When Zn4S2SeTe (space group P3m1) is calculated with PBEsol+D3 (remark: doubtful: it includes the strain energy of another functional's geometry), the E_form is -0.63 eV/atom.
We ran LDA on cubic Cr₂Ir (space group Fd3̄m) and found that its mean density of states in a window of roughly ±0.2 eV centred on E_F is 0.769 states/eV per atom.
When triclinic ordered RbSbTe₀.₅Se₁.₅ (space group P1) is calculated with M06, the theoretical E_gap is 2.52 eV.
When cubic Be₄OsGe (space group F4̄3m) (in the unit cell of Be₄FeGe) is calculated with MACE-MPA-0 (machine-learned potential), the bulk modulus is 353 GPa.
When orthorhombic MoCo₅PtAl (space group Amm2) is calculated with SOGGA, the mean density of states in a window of roughly ±0.2 eV centred on E_F is 1.198 states/eV per atom, the spin polarisation near the Fermi level is -32.57 % and the maximum local spin moment is 0.835 Bohr magnetons.
When TaWCo3Cu (space group R3m) is calculated with PBEsol, the magnetic moment per atom is 0.08 μB per atom.
When tetragonal Fe₆PtPdNi₂ (space group P4mm) (ε_biax = -1.5% in the (001) plane) is calculated with PBEsol, the ε_zz (z normal to the (001) plane) is 2.022 %.
When H2TeNF5 (space group P21) (at 1.5 GPa) is calculated with rev-vdW-DF2, the conduction-band effective mass is 0.85 mₑ.